InGa4P5 (space group Imm2), +4.5% strain applied along the [100] axis by SevenNet-0 (machine-learned potential) → volume 22.2 Å³/atom
BiIn2GaO6 (space group R3) by PBE (remark: doubtful) → hole mass (harmonic mean over directions) 1.994 m_e
Si5C3Ge2 (space group R3m), +0.5% biaxial strain in the (0001) plane by PBEsol → density of states within about 0.2 eV of the Fermi level 0.228 states/eV per atom
Ta3Co3Ge2Si (space group P-6) by PBE → volume 14.0 Å³/atom
KLiSe2 (space group P6_3/mmc) by PBEsol → lattice constant a 4.880 Å, lattice constant c 9.914 Å, density 3.314 g/cm³, mean distance to the nearest neighbour 2.781 Å
mercuric sulfate (space group F-43m) by PBEsol+U (remark: without LO-TO splitting) → highest zone-center phonon frequency 1088 cm-1
TiSi2N4 (space group I-42d) by PBE → volume 10.7 Å³/atom
K2TaNbO6 (space group P4/mmm) by PBEsol → volume 12.7 Å³/atom
HfTiSbP (space group P-6m2), P3m1 order with 5% unlike pairs by r2SCAN → formation energy -1.05 eV/atom
TiCoP (space group Pnma) by PBE → largest spin moment on one atom 0.000 μB
SnSi7 (space group P-43m), +0.5% (001) biaxial strain by optB88-vdW → energy relative to the unstrained cell 0.511 meV/atom, mean in-plane stress, positive in tension 0.731 GPa
Ag2ZnFeF7 (space group Ima2) by PBE+U → net magnetic moment 0.00 μB/atom